compound & system & functional & remark & shortest S(adsorbate)-Hf(surface) bond length [Å] & shortest N-H···S hydrogen bond length, from surface H to acceptor S [Å] \\
\hline
EtSH adsorbed on aminated monoclinic HfO2(001), with 3.8 bridging NH2 and 3.8 bridging OH per nm² & molecular adsorption, coverage 0.95 nm⁻² & r2SCAN+rVV10 & the surface is metastable, as it has a lower form & 2.98 & 2.41 \\